Simulation summary

Ca3PbS4 [I4/mmm, no. 139], carriers: both | DFT-HSE06 (remark: or more) | HSE06 electron effective mass along the heaviest direction 50 m0 | largest eigenvalue of the HSE06 hole effective mass tensor 50 m0
PbHfO3 (lead hafnate) [R3c, no. 161] | r2SCAN with the gap of HSE06, with independent particles | 365 nm k value of the film 0.00 | thin-film refractive index (n) at λ = 365 nm 2.53
Cs2ScRe(CN)6 [Fm-3m, no. 225], (110) slab | r2SCAN+rVV10 | surface energy σ 0.9 J/m2
TaBeB [P63/mmc] | DFT-PBEsol | ρ(300 K) 10 μΩ-cm